Computed values

CaBiSbTiO6 (R3, No. 146) was studied in r2SCAN meta-GGA, where its density equals 5.904 g/cm³, its mean distance to the nearest neighbour equals 2.035 Å, its lattice constant a equals 5.805 Å, its lattice constant c equals 14.88 Å and its mean distance from Sb to its 3 nearest neighbours equals 2.096 Å.
TiAgZnAl (Pmmm, No. 47) was studied in PBEsol+DMFT, where its largest lasting moment of a d shell in the paramagnet equals 0.344 μB, its largest instantaneous moment of a d shell equals 1.753 μB and its mass enhancement of the quasiparticles equals 1.254.
ScPtGa (P-6m2) was studied in PET-MAD-S 1.6 (machine-learned potential), where its lowest optical phonon at the zone centre (negative if imaginary) equals 117.7 cm⁻¹.
Hf2MnRh (P4/mmm) was studied in PET-OMat-S (machine-learned potential), where its lowest optical phonon at the zone centre (negative if imaginary) equals 82.77 cm⁻¹.
WSiGe (P3_212, No. 153) was studied in PET-OMat-S (machine-learned potential), where its elastic constant C44 equals 103.8 GPa, its Poisson's ratio (Hill average) equals 0.263, its longitudinal speed of sound in a polycrystal equals 5.507 km/s, its transverse speed of sound in a polycrystal equals 3.123 km/s and its elastic Debye temperature equals 423.7 K.
TaAlB4 (P6/mmm) was studied in MS-PBEl, where its density of states within about 0.2 eV of the Fermi level equals 0.128 states/eV per atom.
Rb4AuBr3 (Cmmm, No. 65) was studied in DFT (PBEsol) (remark: doubtful), where its mean electron effective mass equals 0.59 m_e.
Within PBEsol+D3(BJ), CsAuS (Cmcm, No. 63) is found to have a formation energy of -0.8 eV/atom.
1T-VSe2 (under uniaxial strain of +1% in the [0001] direction) was studied in DFT-LDA (remark: doubtful), where its volume equals 18 Å³/atom.
Within HSE06 hybrid DFT, Mg6TlGaN (F-43m, No. 216) is found to have a calculated band gap of 0.0 eV.
Within vdW-DF2, HfPtSe3Te (P3m1, No. 156) is found to have a formation energy of -0.8 eV/atom.
Within r2SCAN+D4, Fr4Na4Te3Se (I4mm) is found to have a mean electron effective mass of 0.22 m_e.